Simulation summary

- Sr₂Ca₂Bi₂O (No. 44), (100)-oriented surface, 7.2 Å thick film: PBE+D3 (remark: doubtful: it includes the strain energy of another functional's geometry) surface energy per unit area 1.03 J m-2
- Ga₂Al₃P₄As (No. 8), (010)-oriented surface, 7.8 Å thick film: DFT (PBE) (remark: doubtful: it includes the strain energy of another functional's geometry) surface energy per unit area 0.79 J m-2